At the DFT (r2SCAN) level, I on Ge's site in diamond-cubic Ge [Fd-3m] (charge +1) (remark: rough, as its electronic state depends on the k-points) shows a shortest I–Ge interatomic distance of 2.89 angstrom and an I–Ge distance (2nd to 4th nearest Ge atoms) of 2.91 angstrom.